First-principles data

DFT-r2SCAN run on amorphous Ga-Zn oxide (Ga:Zn = 1:2), O atom (bonded to 2 Ga and 2 Zn; 3.87 Å from the defect) at an O vacancy holding two H (charge 0; as two H on metals; the missing O was bonded to 4 Zn; nearest metals Zn at 1.6 Å, Zn at 1.8 Å, Zn at 2.3 Å, Zn at 2.6 Å and Zn at 3.4 Å) (remark: such values missed their lab check; a learned potential made the glass) finished: ¹⁷O NMR quadrupolar coupling parameter C_Q = -3.49 MHz, electric field gradient asymmetry parameter = 0.61